Computed values

- LiVB₄ in P6/mmm: r2SCAN meta-GGA bulk modulus 157 GPa
- mercury(II) orthoborate in R3̄c: PBE0 computed least direct gap 5.25 eV, density 7.17 g/cm³, energy above competing phases -28 meV/atom
- InAlS₃ in R3m: r2SCAN+rVV10 density 3.62 g/cm³, energy above competing phases 28 meV/atom, cohesive energy 4.11 eV/atom
- NaLi(N₃)₂ in C2/m: r2SCAN meta-GGA volume 12.4 Å³/atom